First-principles data

aqueous cleavage of the Si-O bond of Si-OH at a corner of the cube Si8O12, whose other corners bear H (a cluster model of SiO2) by HF2⁻, 3 extra explicit H2O, [etchant] = 1 M, associative pathway / r²SCAN-D4/SMD//B3LYP-D4 (remark: this method missed its lab check; the change with temperature is unreliable) / log10 of the Eyring rate per bond in s⁻¹ (80 °C, 1 mol/L of etchant): 3.4
Si-Br cleavage by HF(aq) in SiH3-Br, 3 extra explicit H2O, [etchant] = 1 M, associative pathway / ωB97M-V/C-PCM//B3LYP-D4 (remark: this method missed its lab check; the change with temperature is unreliable) / log10 of the Eyring rate per bond in s⁻¹ (80 °C, 1 mol/L of etchant): 7.3
silicon nitride wet-etch step in which water, aided by H3PO4, cleaves the Si-N bond of the model cluster Si(NH2)2(OH)-NH2 in aqueous solution, 3 extra explicit H2O, [etchant] = 1 M, associative pathway / LC-ωPBE-D3(BJ)/SMD//B3LYP-D4 (remark: this method missed its lab check; the change with temperature is unreliable; ωB97M-V's Si-N barriers are far below those from measured etch rates) / log10 of the Eyring rate per bond in s⁻¹ (80 °C, 1 mol/L of etchant): 7.1 / log10 of the Eyring rate per bond in s⁻¹ (160 °C, 1 mol/L of etchant): 8.3
the aqueous cleavage of the Ge-Si bond of Ge(OH)3-SiH3 (a cluster model of SiGe) by F⁻, 3 further explicit waters, etchant at 1 mol/L, associative path / r²SCAN-D4/SMD//B3LYP-D4 (remark: this method missed its lab check; the change with temperature is unreliable; ωB97M-V's barriers for Ge and SiGe are far above those from measured etch rates) / log10 of the Eyring rate per bond in s⁻¹ (80 °C, 1 mol/L of etchant): -8.7